Formula  Symmetry  Case  Theory  Remark  Result
orthorhombic chromium monoboride  -  (100) facet, 8.7 Å film  LDA  -  electronic DOS in a window of about ±0.2 eV centered on the Fermi energy 0.801 states/eV per atom
UCoAs2  P4/nmm  (100) surface, 7.8 Å film  LDA  -  electronic DOS in a window of about ±0.2 eV centered on the Fermi energy 1.958 states/eV per atom; spin polarisation in the vicinity of the Fermi level 50.78 %; maximum local spin moment 1.301 Bohr magnetons
CaLa2Zn  #99  -  PBEsol  -  electronic DOS in a window of about ±0.2 eV centered on the Fermi energy 1.155 states/eV per atom; ⟨vF⟩ 2.911 10⁵ m/s; arithmetic mean of the Voigt and Reuss shear moduli 20.38 GPa; polycrystalline Young's modulus (Hill) 49.46 GPa; C11 59.43 GPa; C12 12.17 GPa
Ta2NbCN2  P3m1  (11-20) surface, 5.9 Å film  HSE06  -  electronic DOS in a window of about ±0.2 eV centered on the Fermi energy 0.381 states/eV per atom
ZrNb2Te6  #12  nanosheet, 1 layer  r2SCAN+D3(BJ)  doubtful: the cells may differ in a second way, such as a distortion that only some of them made, so their differences needn't come from the stated change  electronic DOS in a window of about ±0.2 eV centered on the Fermi energy 0.705 states/eV per atom
ScNbGe  #129  (001) facet, 22.1 Å film  AM05  -  electronic DOS in a window of about ±0.2 eV centered on the Fermi energy 0.895 states/eV per atom
La4ZnAl2  #166  (10-11) facet, 8.9 Å film  HSE06  -  electronic DOS in a window of about ±0.2 eV centered on the Fermi energy 0.668 states/eV per atom
Sc2Mn2CSi2  I4/mmm  -  HSE06  -  electronic DOS in a window of about ±0.2 eV centered on the Fermi energy 0.202 states/eV per atom; spin polarisation in the vicinity of the Fermi level 84.04 %; maximum local spin moment 3.459 Bohr magnetons
VMnRuZn  #216  (110) facet, 6.2 Å film  r2SCAN  doubtful  electronic DOS in a window of about ±0.2 eV centered on the Fermi energy 0.683 states/eV per atom; spin polarisation in the vicinity of the Fermi level -24.41 %; maximum local spin moment 3.955 Bohr magnetons
V9Mo  #12  (110) facet, 8.0 Å film  r2SCAN  -  electronic DOS in a window of about ±0.2 eV centered on the Fermi energy 1.379 states/eV per atom
Ta2Nb2CN  P3m1  -  BEEF-vdW  -  electronic DOS in a window of about ±0.2 eV centered on the Fermi energy 0.397 states/eV per atom
VRuIrGa  F-43m  (110) surface, 8.5 Å film  BEEF-vdW  -  electronic DOS in a window of about ±0.2 eV centered on the Fermi energy 0.679 states/eV per atom; spin polarisation in the vicinity of the Fermi level 14.15 %; maximum local spin moment 0.241 Bohr magnetons
Hf2ZrIn3  -  (010)-cut slab, about 13 Å thick ({110} on the underlying tetragonal axes)  PBEsol  -  electronic DOS in a window of about ±0.2 eV centered on the Fermi energy 0.686 states/eV per atom
Mo2PtC  #164  (10-10) facet, 7.5 Å film  HSE06  -  electronic DOS in a window of about ±0.2 eV centered on the Fermi energy 0.407 states/eV per atom
Co4Al5Si  C2/m  (010) surface, 5.9 Å film  r2SCAN  -  electronic DOS in a window of about ±0.2 eV centered on the Fermi energy 0.683 states/eV per atom
ScPdAg  #107  (100) facet, 8.5 Å film  PBEsol  doubtful  electronic DOS in a window of about ±0.2 eV centered on the Fermi energy 0.486 states/eV per atom
Sr3PdSn3Bi2  #189  -  WC  -  electronic DOS in a window of about ±0.2 eV centered on the Fermi energy 0.486 states/eV per atom
RuRhCoAl  #156  (11-20) facet, 4.1 Å film  PBEsol  -  electronic DOS in a window of about ±0.2 eV centered on the Fermi energy 1.365 states/eV per atom; spin polarisation in the vicinity of the Fermi level -9.95 %; maximum local spin moment 1.871 Bohr magnetons
RuRh2Pt6  #12  -  r2SCAN+SOC  -  electronic DOS in a window of about ±0.2 eV centered on the Fermi energy 1.471 states/eV per atom
NbNiGe  Pnma  (100) surface, 9.4 Å film  optB86b-vdW  -  electronic DOS in a window of about ±0.2 eV centered on the Fermi energy 0.929 states/eV per atom
Ti3Ge  #63  (010) facet, 9.1 Å film  MVS  -  electronic DOS in a window of about ±0.2 eV centered on the Fermi energy 0.891 states/eV per atom
Fe4PdNi5  #47  -  PBEsol+SOC  -  electronic DOS in a window of about ±0.2 eV centered on the Fermi energy 0.753 states/eV per atom; maximum local spin moment 2.721 Bohr magnetons; maximum absolute local orbital moment 0.054 Bohr magnetons
LaPt4CuGa2  R-3m  (11-20) surface, 8.5 Å film  r2SCAN  -  electronic DOS in a window of about ±0.2 eV centered on the Fermi energy 0.520 states/eV per atom
RuB  P-6m2  -  r2SCAN  -  electronic DOS in a window of about ±0.2 eV centered on the Fermi energy 0.260 states/eV per atom; ⟨vF⟩ 7.009 10⁵ m/s